Relaxed structures from a DFT study of these cases:
- a 2-atom Sb cluster on TiN(111), with a full layer of F in the places of the next N
- a single Sb adatom on TiN(111), with a full layer of F in the places of the next N
- a 3-atom Sb cluster on TiN(111), with a full layer of F in the places of the next N
- a 4-atom Sb cluster on TiN(111), with a full layer of F in the places of the next N
- a 5-atom Sb cluster on TiN(111), with a full layer of F in the places of the next N
- a 6-atom Sb cluster on TiN(111), with a full layer of F in the places of the next N

They can include metastable forms and reference structures, such as a clean host or a free molecule. Learned potentials proposed many of the starting structures, and made any amorphous part.

A slab (F12N36O12SbTi48), relaxed in r2SCAN+rVV10 with the first 48 atoms held:
109
Lattice="10.3475 0 0 -5.1737 8.9612 0 0 0 27.9" pbc="T T F"
O 1.725 0 2
O 6.898 0 2
O -0.862 1.494 2
O 4.311 1.494 2
O 1.725 2.987 2
O 6.898 2.987 2
O -0.862 4.481 2
O 4.311 4.481 2
O -3.449 5.974 2
O 1.725 5.974 2
O -0.862 7.468 2
O 4.311 7.468 2
Ti 3.449 0 2.95
Ti 8.623 0 2.95
Ti 0.862 1.494 2.95
Ti 6.036 1.494 2.95
Ti -1.725 2.987 2.95
Ti 3.449 2.987 2.95
Ti 0.862 4.481 2.95
Ti 6.036 4.481 2.95
Ti -1.725 5.974 2.95
Ti 3.449 5.974 2.95
Ti -4.312 7.468 2.95
Ti 0.862 7.468 2.95
N 0 0 4.17
N 5.174 0 4.17
N 2.587 1.494 4.17
N 7.761 1.494 4.17
N 0 2.987 4.17
N 5.174 2.987 4.17
N -2.587 4.481 4.17
N 2.587 4.481 4.17
N 0 5.974 4.17
N 5.174 5.974 4.17
N -2.587 7.468 4.17
N 2.587 7.468 4.17
Ti 1.725 0 5.389
Ti 6.898 0 5.389
Ti -0.862 1.494 5.389
Ti 4.311 1.494 5.389
Ti 1.725 2.987 5.389
Ti 6.898 2.987 5.389
Ti -0.862 4.481 5.389
Ti 4.311 4.481 5.389
Ti -3.449 5.974 5.389
Ti 1.725 5.974 5.389
Ti -0.862 7.468 5.389
Ti 4.311 7.468 5.389
N 3.45 0.002 6.627
N 8.624 0.001 6.625
N 0.863 1.494 6.624
N 6.035 1.495 6.626
N -1.724 2.989 6.627
N 3.451 2.987 6.625
N 0.862 4.482 6.626
N 6.036 4.481 6.623
N -1.723 5.975 6.625
N 3.45 5.976 6.627
N -4.312 7.47 6.626
N 0.863 7.469 6.623
Ti 0.001 0.004 7.871
Ti 2.584 1.496 7.872
Ti 7.761 1.492 7.872
Ti 0.004 2.985 7.871
Ti 5.174 2.991 7.871
Ti 2.587 4.479 7.872
Ti 7.758 4.483 7.872
Ti 0.001 5.978 7.871
Ti 5.177 5.972 7.871
Ti -2.587 7.466 7.872
Ti 2.584 7.471 7.871
Ti 0.004 8.96 7.872
N 1.723 0.003 9.084
N -0.86 1.492 9.081
N 4.312 1.496 9.094
N 1.724 2.985 9.075
N 6.896 2.99 9.084
N -0.862 4.483 9.092
N 4.315 4.479 9.081
N -3.449 5.973 9.074
N 1.723 5.976 9.084
N -0.859 7.467 9.081
N 4.312 7.47 9.093
N 1.724 8.96 9.074
Ti 8.611 0.011 10.174
Ti 0.862 1.502 10.173
Ti 6.051 1.487 10.174
Ti 3.438 2.999 10.174
Ti 8.62 2.978 10.173
Ti 0.876 4.474 10.174
Ti 6.039 4.491 10.172
Ti -1.735 5.984 10.173
Ti 3.447 5.964 10.173
Ti -4.298 7.461 10.173
Ti 0.865 7.475 10.173
Ti -1.728 8.951 10.173
F 5.173 0.001 11.418
F 2.588 1.492 11.413
F 7.763 1.498 11.435
F -0.003 2.991 11.42
F 5.176 2.989 11.403
F -2.583 4.48 11.416
F 2.588 4.485 11.435
F 0 5.973 11.406
F 5.172 5.979 11.421
F -2.586 7.471 11.435
F 2.591 7.467 11.415
F -5.174 8.96 11.406
Sb 4.323 1.544 14.394

A slab (F12N36O12SbTi48), relaxed in r2SCAN+rVV10 with the first 48 atoms held:
109
Lattice="10.3475 0 0 -5.1737 8.9612 0 0 0 27.9" pbc="T T F"
O 1.725 0 2
O 6.898 0 2
O -0.862 1.494 2
O 4.311 1.494 2
O 1.725 2.987 2
O 6.898 2.987 2
O -0.862 4.481 2
O 4.311 4.481 2
O -3.449 5.974 2
O 1.725 5.974 2
O -0.862 7.468 2
O 4.311 7.468 2
Ti 3.449 0 2.95
Ti 8.623 0 2.95
Ti 0.862 1.494 2.95
Ti 6.036 1.494 2.95
Ti -1.725 2.987 2.95
Ti 3.449 2.987 2.95
Ti 0.862 4.481 2.95
Ti 6.036 4.481 2.95
Ti -1.725 5.974 2.95
Ti 3.449 5.974 2.95
Ti -4.312 7.468 2.95
Ti 0.862 7.468 2.95
N 0 0 4.17
N 5.174 0 4.17
N 2.587 1.494 4.17
N 7.761 1.494 4.17
N 0 2.987 4.17
N 5.174 2.987 4.17
N -2.587 4.481 4.17
N 2.587 4.481 4.17
N 0 5.974 4.17
N 5.174 5.974 4.17
N -2.587 7.468 4.17
N 2.587 7.468 4.17
Ti 1.725 0 5.389
Ti 6.898 0 5.389
Ti -0.862 1.494 5.389
Ti 4.311 1.494 5.389
Ti 1.725 2.987 5.389
Ti 6.898 2.987 5.389
Ti -0.862 4.481 5.389
Ti 4.311 4.481 5.389
Ti -3.449 5.974 5.389
Ti 1.725 5.974 5.389
Ti -0.862 7.468 5.389
Ti 4.311 7.468 5.389
N 3.449 0.001 6.624
N 8.623 0.002 6.625
N 0.863 1.495 6.626
N 6.037 1.495 6.625
N -1.724 2.988 6.624
N 3.449 2.989 6.625
N 0.864 4.481 6.625
N 6.037 4.482 6.626
N -1.725 5.976 6.625
N 3.449 5.975 6.625
N -4.31 7.469 6.626
N 0.863 7.469 6.626
Ti -0.001 0 7.874
Ti 5.172 0.002 7.872
Ti 2.589 1.494 7.87
Ti 7.762 1.494 7.87
Ti -0.002 2.989 7.872
Ti 5.172 2.987 7.872
Ti -2.585 4.482 7.873
Ti 2.588 4.481 7.871
Ti -0.002 5.974 7.869
Ti 5.172 5.977 7.87
Ti -2.586 7.469 7.873
Ti 2.59 7.468 7.872
N 1.726 -0.001 9.087
N 6.899 0.002 9.086
N -0.864 1.494 9.082
N 4.311 1.494 9.077
N 1.726 2.989 9.086
N 6.9 2.987 9.085
N -0.863 4.48 9.076
N 4.31 4.482 9.082
N -3.448 5.976 9.088
N 1.726 5.974 9.086
N -0.864 7.469 9.082
N 4.311 7.468 9.079
Ti 3.455 0.008 10.173
Ti 0.86 1.495 10.173
Ti 6.03 1.496 10.172
Ti -1.719 2.99 10.173
Ti 3.456 2.984 10.173
Ti 0.853 4.484 10.173
Ti 6.032 4.481 10.173
Ti -1.715 5.969 10.173
Ti 3.456 5.978 10.173
Ti 0.857 7.467 10.172
Ti 6.028 7.468 10.176
Ti 3.454 8.959 10.173
F -0.001 0.008 11.421
F 5.177 0.001 11.422
F 2.585 1.495 11.419
F 7.76 1.495 11.411
F 0.002 2.989 11.423
F 5.176 2.989 11.424
F -2.588 4.483 11.416
F 2.586 4.481 11.41
F 0.003 5.976 11.426
F 5.173 5.969 11.422
F -2.58 7.468 11.406
F 2.586 7.469 11.416
Sb -4.242 7.485 14.398

A slab (F12N36O12SbTi48), relaxed in r2SCAN+rVV10 with the first 48 atoms held:
109
Lattice="10.3475 0 0 -5.1737 8.9612 0 0 0 27.9" pbc="T T F"
O 1.725 0 2
O 6.898 0 2
O -0.862 1.494 2
O 4.311 1.494 2
O 1.725 2.987 2
O 6.898 2.987 2
O -0.862 4.481 2
O 4.311 4.481 2
O -3.449 5.974 2
O 1.725 5.974 2
O -0.862 7.468 2
O 4.311 7.468 2
Ti 3.449 0 2.95
Ti 8.623 0 2.95
Ti 0.862 1.494 2.95
Ti 6.036 1.494 2.95
Ti -1.725 2.987 2.95
Ti 3.449 2.987 2.95
Ti 0.862 4.481 2.95
Ti 6.036 4.481 2.95
Ti -1.725 5.974 2.95
Ti 3.449 5.974 2.95
Ti -4.312 7.468 2.95
Ti 0.862 7.468 2.95
N 0 0 4.17
N 5.174 0 4.17
N 2.587 1.494 4.17
N 7.761 1.494 4.17
N 0 2.987 4.17
N 5.174 2.987 4.17
N -2.587 4.481 4.17
N 2.587 4.481 4.17
N 0 5.974 4.17
N 5.174 5.974 4.17
N -2.587 7.468 4.17
N 2.587 7.468 4.17
Ti 1.725 0 5.389
Ti 6.898 0 5.389
Ti -0.862 1.494 5.389
Ti 4.311 1.494 5.389
Ti 1.725 2.987 5.389
Ti 6.898 2.987 5.389
Ti -0.862 4.481 5.389
Ti 4.311 4.481 5.389
Ti -3.449 5.974 5.389
Ti 1.725 5.974 5.389
Ti -0.862 7.468 5.389
Ti 4.311 7.468 5.389
N 3.449 0 6.626
N 8.623 0.002 6.624
N 0.863 1.494 6.627
N 6.037 1.495 6.625
N -1.724 2.988 6.626
N 3.449 2.989 6.624
N 0.863 4.482 6.625
N 6.037 4.481 6.627
N -1.724 5.976 6.624
N 3.449 5.975 6.626
N -4.31 7.469 6.625
N 0.863 7.469 6.627
Ti 5.174 0.003 7.872
Ti 2.59 1.496 7.872
Ti 7.761 1.493 7.87
Ti 0 2.99 7.872
Ti 5.171 2.986 7.872
Ti -2.584 4.483 7.872
Ti 2.587 4.48 7.872
Ti -0.003 5.973 7.872
Ti 5.174 5.977 7.87
Ti -2.586 7.467 7.872
Ti 2.589 7.47 7.872
Ti 5.172 8.96 7.872
N 6.9 0.002 9.081
N 4.312 1.495 9.075
N 9.484 1.493 9.086
N 1.727 2.989 9.082
N 6.899 2.987 9.089
N -0.862 4.482 9.074
N 4.309 4.48 9.086
N -3.447 5.977 9.081
N 1.725 5.973 9.089
N -0.864 7.467 9.087
N 4.311 7.469 9.074
N -3.448 8.96 9.09
Ti 3.458 0.01 10.175
Ti 0.863 1.501 10.174
Ti 6.028 1.49 10.172
Ti -1.716 2.996 10.173
Ti 3.451 2.979 10.173
Ti 0.853 4.475 10.173
Ti 6.036 4.489 10.173
Ti -1.723 5.965 10.173
Ti 3.458 5.983 10.173
Ti 0.863 7.474 10.173
Ti 6.024 7.461 10.172
Ti 3.451 8.954 10.173
F 0.003 0.003 11.417
F 5.179 0 11.426
F 2.584 1.495 11.423
F 7.762 1.496 11.407
F 0.001 2.986 11.429
F 5.177 2.991 11.417
F 2.588 4.484 11.407
F 7.758 4.48 11.423
F 0.002 5.978 11.417
F 5.175 5.972 11.43
F -2.59 7.467 11.403
F 2.585 7.467 11.423
Sb -1.317 8.128 14.421

A slab (F12N36O12SbTi48, net moment 3 μB), relaxed in r2SCAN+rVV10 with the first 48 atoms held:
109
Lattice="10.3475 0 0 -5.1737 8.9612 0 0 0 27.9" pbc="T T F"
O 1.725 0 2
O 6.898 0 2
O -0.862 1.494 2
O 4.311 1.494 2
O 1.725 2.987 2
O 6.898 2.987 2
O -0.862 4.481 2
O 4.311 4.481 2
O -3.449 5.974 2
O 1.725 5.974 2
O -0.862 7.468 2
O 4.311 7.468 2
Ti 3.449 0 2.95
Ti 8.623 0 2.95
Ti 0.862 1.494 2.95
Ti 6.036 1.494 2.95
Ti -1.725 2.987 2.95
Ti 3.449 2.987 2.95
Ti 0.862 4.481 2.95
Ti 6.036 4.481 2.95
Ti -1.725 5.974 2.95
Ti 3.449 5.974 2.95
Ti -4.312 7.468 2.95
Ti 0.862 7.468 2.95
N 0 0 4.17
N 5.174 0 4.17
N 2.587 1.494 4.17
N 7.761 1.494 4.17
N 0 2.987 4.17
N 5.174 2.987 4.17
N -2.587 4.481 4.17
N 2.587 4.481 4.17
N 0 5.974 4.17
N 5.174 5.974 4.17
N -2.587 7.468 4.17
N 2.587 7.468 4.17
Ti 1.725 0 5.389
Ti 6.898 0 5.389
Ti -0.862 1.494 5.389
Ti 4.311 1.494 5.389
Ti 1.725 2.987 5.389
Ti 6.898 2.987 5.389
Ti -0.862 4.481 5.389
Ti 4.311 4.481 5.389
Ti -3.449 5.974 5.389
Ti 1.725 5.974 5.389
Ti -0.862 7.468 5.389
Ti 4.311 7.468 5.389
N 3.449 0 6.629
N 8.624 0 6.624
N 0.861 1.493 6.623
N 6.035 1.496 6.624
N -1.724 2.988 6.629
N 3.451 2.987 6.624
N 0.861 4.482 6.624
N 6.035 4.479 6.623
N -1.723 5.975 6.624
N 3.449 5.975 6.629
N -4.312 7.47 6.624
N 0.862 7.467 6.623
Ti 0.001 0.001 7.871
Ti 5.182 0 7.873
Ti 2.583 1.5 7.873
Ti 7.757 1.488 7.873
Ti 0.006 2.986 7.877
Ti 5.174 2.988 7.878
Ti -2.591 4.488 7.872
Ti 2.583 4.474 7.873
Ti 0.001 5.975 7.871
Ti 5.182 5.974 7.872
Ti -2.59 7.463 7.877
Ti 2.583 7.473 7.877
N 1.719 0 9.089
N 6.898 -0.001 9.059
N -0.859 1.49 9.089
N 4.315 1.5 9.092
N 1.724 2.987 9.059
N 6.892 2.989 9.089
N -0.858 4.486 9.092
N 4.316 4.476 9.088
N -3.449 5.975 9.058
N 1.72 5.975 9.088
N -0.859 7.463 9.089
N 4.314 7.473 9.092
Ti 3.449 0.001 10.168
Ti 8.596 0.006 10.171
Ti 0.876 1.514 10.171
Ti 6.054 1.47 10.172
Ti 3.419 2.991 10.172
Ti 8.618 2.985 10.169
Ti 0.881 4.46 10.171
Ti 6.051 4.508 10.171
Ti -1.751 5.974 10.171
Ti 3.45 5.969 10.169
Ti -4.298 7.445 10.171
Ti 0.874 7.489 10.17
F 0 0 11.391
F 2.589 1.487 11.431
F 7.765 1.502 11.438
F -0.008 2.988 11.427
F 5.175 2.992 11.385
F -2.582 4.474 11.432
F 2.592 4.488 11.437
F 0.001 5.974 11.391
F 5.166 5.976 11.432
F -2.582 7.475 11.432
F 2.592 7.461 11.428
F -0.007 8.958 11.43
Sb 4.46 1.521 14.528

A slab (F12N36O12SbTi48, net moment 3 μB), relaxed in r2SCAN+rVV10 with the first 48 atoms held:
109
Lattice="10.3475 0 0 -5.1737 8.9612 0 0 0 27.9" pbc="T T F"
O 1.725 0 2
O 6.898 0 2
O -0.862 1.494 2
O 4.311 1.494 2
O 1.725 2.987 2
O 6.898 2.987 2
O -0.862 4.481 2
O 4.311 4.481 2
O -3.449 5.974 2
O 1.725 5.974 2
O -0.862 7.468 2
O 4.311 7.468 2
Ti 3.449 0 2.95
Ti 8.623 0 2.95
Ti 0.862 1.494 2.95
Ti 6.036 1.494 2.95
Ti -1.725 2.987 2.95
Ti 3.449 2.987 2.95
Ti 0.862 4.481 2.95
Ti 6.036 4.481 2.95
Ti -1.725 5.974 2.95
Ti 3.449 5.974 2.95
Ti -4.312 7.468 2.95
Ti 0.862 7.468 2.95
N 0 0 4.17
N 5.174 0 4.17
N 2.587 1.494 4.17
N 7.761 1.494 4.17
N 0 2.987 4.17
N 5.174 2.987 4.17
N -2.587 4.481 4.17
N 2.587 4.481 4.17
N 0 5.974 4.17
N 5.174 5.974 4.17
N -2.587 7.468 4.17
N 2.587 7.468 4.17
Ti 1.725 0 5.389
Ti 6.898 0 5.389
Ti -0.862 1.494 5.389
Ti 4.311 1.494 5.389
Ti 1.725 2.987 5.389
Ti 6.898 2.987 5.389
Ti -0.862 4.481 5.389
Ti 4.311 4.481 5.389
Ti -3.449 5.974 5.389
Ti 1.725 5.974 5.389
Ti -0.862 7.468 5.389
Ti 4.311 7.468 5.389
N 3.449 0 6.631
N 8.626 0 6.624
N 0.861 1.492 6.623
N 6.035 1.496 6.623
N -1.724 2.987 6.631
N 3.452 2.987 6.624
N 0.861 4.483 6.624
N 6.035 4.479 6.623
N -1.722 5.974 6.624
N 3.449 5.974 6.631
N -4.313 7.47 6.624
N 0.861 7.466 6.623
Ti 0.001 0.001 7.871
Ti 5.184 -0.001 7.873
Ti 2.581 1.502 7.874
Ti 7.756 1.485 7.874
Ti 0.01 2.986 7.875
Ti 5.175 2.988 7.873
Ti 2.582 4.472 7.874
Ti 7.755 4.489 7.874
Ti 0.001 5.976 7.871
Ti 5.184 5.974 7.874
Ti -2.592 7.46 7.875
Ti 2.581 7.476 7.875
N 6.899 0 9.048
N 1.723 2.987 9.047
N -3.449 5.974 9.048
N 1.715 0.001 9.093
N -0.857 1.486 9.093
N 4.315 1.501 9.095
N 6.89 2.987 9.093
N -0.858 4.489 9.096
N 4.316 4.473 9.093
N 1.716 5.975 9.093
N -0.857 7.461 9.093
N 4.316 7.475 9.095
Ti 8.584 0.002 10.173
Ti 0.882 1.527 10.174
Ti 6.058 1.459 10.173
Ti 3.407 2.99 10.173
Ti 8.622 2.985 10.168
Ti 0.886 4.448 10.174
Ti 6.056 4.516 10.174
Ti -1.764 5.978 10.173
Ti 3.448 5.971 10.17
Ti -4.289 7.434 10.174
Ti 0.882 7.502 10.174
Ti -1.726 8.959 10.169
F 0 0 11.377
F 5.161 0.002 11.437
F 2.594 1.484 11.437
F 7.77 1.501 11.439
F -0.013 2.988 11.436
F 5.169 2.986 11.374
F -2.577 4.474 11.435
F 2.594 4.491 11.443
F 0.001 5.975 11.377
F 5.162 5.975 11.438
F -2.58 7.479 11.441
F 2.594 7.458 11.436
Sb 6.695 3.041 14.696

A slab (F12N36O12SbTi48, net moment 3 μB), relaxed in r2SCAN+rVV10 with the first 48 atoms held:
109
Lattice="10.3475 0 0 -5.1737 8.9612 0 0 0 27.9" pbc="T T F"
O 1.725 0 2
O 6.898 0 2
O -0.862 1.494 2
O 4.311 1.494 2
O 1.725 2.987 2
O 6.898 2.987 2
O -0.862 4.481 2
O 4.311 4.481 2
O -3.449 5.974 2
O 1.725 5.974 2
O -0.862 7.468 2
O 4.311 7.468 2
Ti 3.449 0 2.95
Ti 8.623 0 2.95
Ti 0.862 1.494 2.95
Ti 6.036 1.494 2.95
Ti -1.725 2.987 2.95
Ti 3.449 2.987 2.95
Ti 0.862 4.481 2.95
Ti 6.036 4.481 2.95
Ti -1.725 5.974 2.95
Ti 3.449 5.974 2.95
Ti -4.312 7.468 2.95
Ti 0.862 7.468 2.95
N 0 0 4.17
N 5.174 0 4.17
N 2.587 1.494 4.17
N 7.761 1.494 4.17
N 0 2.987 4.17
N 5.174 2.987 4.17
N -2.587 4.481 4.17
N 2.587 4.481 4.17
N 0 5.974 4.17
N 5.174 5.974 4.17
N -2.587 7.468 4.17
N 2.587 7.468 4.17
Ti 1.725 0 5.389
Ti 6.898 0 5.389
Ti -0.862 1.494 5.389
Ti 4.311 1.494 5.389
Ti 1.725 2.987 5.389
Ti 6.898 2.987 5.389
Ti -0.862 4.481 5.389
Ti 4.311 4.481 5.389
Ti -3.449 5.974 5.389
Ti 1.725 5.974 5.389
Ti -0.862 7.468 5.389
Ti 4.311 7.468 5.389
N 3.449 0.001 6.626
N 8.624 -0.001 6.625
N 0.862 1.493 6.623
N 6.035 1.494 6.625
N -1.724 2.988 6.626
N 3.45 2.987 6.625
N 0.862 4.481 6.625
N 6.036 4.48 6.623
N -1.724 5.974 6.625
N 3.449 5.975 6.626
N -4.312 7.468 6.625
N 0.862 7.467 6.623
Ti 0.001 0.003 7.873
Ti 2.583 1.496 7.874
Ti 7.76 1.492 7.874
Ti 0.003 2.985 7.873
Ti 5.174 2.99 7.873
Ti 2.587 4.479 7.874
Ti 7.757 4.483 7.874
Ti 0.001 5.977 7.873
Ti 5.177 5.972 7.873
Ti -2.587 7.466 7.874
Ti 2.584 7.47 7.873
Ti 0.003 8.959 7.874
N 1.722 0.003 9.083
N -0.86 1.492 9.079
N 4.312 1.496 9.091
N 1.724 2.985 9.073
N 6.896 2.99 9.083
N -0.862 4.483 9.091
N 4.315 4.479 9.079
N -3.449 5.973 9.072
N 1.723 5.976 9.082
N -0.859 7.466 9.08
N 4.312 7.47 9.091
N 1.724 8.959 9.073
Ti 8.611 0.01 10.17
Ti 0.862 1.502 10.168
Ti 6.05 1.486 10.168
Ti 3.437 2.998 10.169
Ti 8.62 2.978 10.169
Ti 0.875 4.473 10.17
Ti 6.039 4.491 10.168
Ti -1.736 5.984 10.17
Ti 3.447 5.964 10.169
Ti -4.299 7.46 10.169
Ti 0.865 7.474 10.169
Ti -1.728 8.951 10.168
F 2.586 1.492 11.415
F 7.761 1.496 11.435
F -0.003 2.99 11.422
F 5.176 2.989 11.405
F -2.584 4.479 11.417
F 2.588 4.483 11.435
F 0 5.972 11.408
F 5.171 5.977 11.422
F -2.586 7.471 11.434
F 2.59 7.466 11.417
F -0.001 8.96 11.419
F 5.173 8.959 11.408
Sb 4.322 1.542 14.615

A slab (F12N36O12SbTi48), relaxed in r2SCAN+rVV10 with the first 48 atoms held:
109
Lattice="10.3475 0 0 -5.1737 8.9612 0 0 0 27.9" pbc="T T F"
O 1.725 0 2
O 6.898 0 2
O -0.862 1.494 2
O 4.311 1.494 2
O 1.725 2.987 2
O 6.898 2.987 2
O -0.862 4.481 2
O 4.311 4.481 2
O -3.449 5.974 2
O 1.725 5.974 2
O -0.862 7.468 2
O 4.311 7.468 2
Ti 3.449 0 2.95
Ti 8.623 0 2.95
Ti 0.862 1.494 2.95
Ti 6.036 1.494 2.95
Ti -1.725 2.987 2.95
Ti 3.449 2.987 2.95
Ti 0.862 4.481 2.95
Ti 6.036 4.481 2.95
Ti -1.725 5.974 2.95
Ti 3.449 5.974 2.95
Ti -4.312 7.468 2.95
Ti 0.862 7.468 2.95
N 0 0 4.17
N 5.174 0 4.17
N 2.587 1.494 4.17
N 7.761 1.494 4.17
N 0 2.987 4.17
N 5.174 2.987 4.17
N -2.587 4.481 4.17
N 2.587 4.481 4.17
N 0 5.974 4.17
N 5.174 5.974 4.17
N -2.587 7.468 4.17
N 2.587 7.468 4.17
Ti 1.725 0 5.389
Ti 6.898 0 5.389
Ti -0.862 1.494 5.389
Ti 4.311 1.494 5.389
Ti 1.725 2.987 5.389
Ti 6.898 2.987 5.389
Ti -0.862 4.481 5.389
Ti 4.311 4.481 5.389
Ti -3.449 5.974 5.389
Ti 1.725 5.974 5.389
Ti -0.862 7.468 5.389
Ti 4.311 7.468 5.389
N 0.853 1.49 6.613
N 6.028 1.5 6.617
N -1.726 2.998 6.617
N 3.462 3.005 6.623
N 0.874 4.476 6.617
N 6.038 4.476 6.634
N -1.747 5.972 6.623
N 3.455 5.973 6.633
N 0.871 7.474 6.612
N 6.034 7.462 6.633
N -1.726 8.95 6.617
N 3.458 8.947 6.621
Ti 2.591 1.505 7.762
Ti 7.764 1.489 7.773
Ti -0.011 5.976 7.76
Ti 5.181 5.96 7.833
Ti 0.004 2.986 7.871
Ti 5.182 2.997 7.917
Ti 2.592 4.49 7.9
Ti 7.748 4.478 7.917
Ti -2.597 7.468 7.899
Ti 2.592 7.46 7.895
Ti 0 8.957 7.871
Ti 5.177 8.953 7.896
N -0.841 1.488 9.048
N 1.716 3.002 9.047
N -0.868 4.47 9.05
N -0.87 7.482 9.049
N 1.72 8.94 9.045
N 4.324 1.493 9.05
N 6.873 3.03 9.116
N 4.334 4.474 9.146
N 1.732 5.975 9.062
N 6.891 5.952 9.143
N 4.313 7.466 9.119
N -3.454 8.955 9.062
Ti 3.415 0.066 10.146
Ti 0.938 1.498 10.144
Ti 6.115 1.472 10.148
Ti 8.602 2.91 10.147
Ti 0.823 4.542 10.144
Ti 0.824 7.408 10.142
Ti 8.576 0.08 10.161
Ti 3.398 2.919 10.164
Ti -1.644 5.983 10.162
Ti 3.516 5.969 10.27
Ti 6.008 7.407 10.272
Ti 5.991 4.562 10.413
F 5.06 2.746 11.347
F 0.013 2.983 11.339
F -2.318 4.458 11.349
F -0.003 8.949 11.339
F -0.028 0.157 11.376
F 2.474 4.399 11.368
F -2.459 7.525 11.368
F 2.466 7.57 11.378
F 2.572 1.476 11.469
F 7.756 1.505 11.481
F 0.023 5.98 11.463
F 5.995 4.554 12.496
Sb 4.965 6.335 12.588

A slab (F12N36O12SbTi48, net moment 3 μB), relaxed in RPBE with the first 48 atoms held:
109
Lattice="10.3475 0 0 -5.1737 8.9612 0 0 0 27.9" pbc="T T F"
O 1.725 0 2
O 6.898 0 2
O -0.862 1.494 2
O 4.311 1.494 2
O 1.725 2.987 2
O 6.898 2.987 2
O -0.862 4.481 2
O 4.311 4.481 2
O -3.449 5.974 2
O 1.725 5.974 2
O -0.862 7.468 2
O 4.311 7.468 2
Ti 3.449 0 2.95
Ti 8.623 0 2.95
Ti 0.862 1.494 2.95
Ti 6.036 1.494 2.95
Ti -1.725 2.987 2.95
Ti 3.449 2.987 2.95
Ti 0.862 4.481 2.95
Ti 6.036 4.481 2.95
Ti -1.725 5.974 2.95
Ti 3.449 5.974 2.95
Ti -4.312 7.468 2.95
Ti 0.862 7.468 2.95
N 0 0 4.17
N 5.174 0 4.17
N 2.587 1.494 4.17
N 7.761 1.494 4.17
N 0 2.987 4.17
N 5.174 2.987 4.17
N -2.587 4.481 4.17
N 2.587 4.481 4.17
N 0 5.974 4.17
N 5.174 5.974 4.17
N -2.587 7.468 4.17
N 2.587 7.468 4.17
Ti 1.725 0 5.389
Ti 6.898 0 5.389
Ti -0.862 1.494 5.389
Ti 4.311 1.494 5.389
Ti 1.725 2.987 5.389
Ti 6.898 2.987 5.389
Ti -0.862 4.481 5.389
Ti 4.311 4.481 5.389
Ti -3.449 5.974 5.389
Ti 1.725 5.974 5.389
Ti -0.862 7.468 5.389
Ti 4.311 7.468 5.389
N 3.449 0.001 6.661
N 8.624 -0.001 6.659
N 0.862 1.493 6.658
N 6.035 1.494 6.66
N -1.724 2.988 6.661
N 3.45 2.987 6.659
N 0.862 4.481 6.66
N 6.036 4.48 6.658
N -1.724 5.974 6.659
N 3.449 5.975 6.661
N -4.312 7.468 6.66
N 0.862 7.467 6.658
Ti 0.001 0.003 7.924
Ti 2.583 1.496 7.924
Ti 7.76 1.492 7.924
Ti 0.003 2.985 7.924
Ti 5.174 2.99 7.925
Ti 2.587 4.479 7.925
Ti 7.757 4.483 7.924
Ti 0.001 5.977 7.924
Ti 5.177 5.972 7.924
Ti -2.587 7.466 7.924
Ti 2.584 7.47 7.924
Ti 0.003 8.959 7.924
N 1.722 0.002 9.161
N -0.86 1.492 9.157
N 4.312 1.495 9.17
N 1.724 2.985 9.15
N 6.896 2.989 9.161
N -0.862 4.482 9.169
N 4.314 4.479 9.158
N 1.723 5.976 9.161
N 6.898 5.973 9.15
N -0.86 7.466 9.158
N 4.312 7.469 9.169
N 1.724 8.959 9.15
Ti 8.611 0.01 10.27
Ti 0.863 1.502 10.269
Ti 6.05 1.486 10.269
Ti 3.437 2.998 10.269
Ti 8.62 2.978 10.269
Ti 0.875 4.473 10.27
Ti 6.038 4.49 10.269
Ti -1.736 5.984 10.27
Ti 3.447 5.965 10.269
Ti -4.299 7.46 10.27
Ti 0.864 7.475 10.269
Ti -1.728 8.951 10.268
F 5.171 0.002 11.576
F 2.589 1.492 11.571
F 7.761 1.496 11.589
F -0.003 2.99 11.576
F 5.174 2.986 11.561
F -2.584 4.479 11.572
F 2.587 4.483 11.589
F 0 5.972 11.561
F 5.171 5.977 11.576
F -2.586 7.47 11.589
F 2.59 7.466 11.571
F 5.173 8.96 11.561
Sb 4.323 1.546 15.48
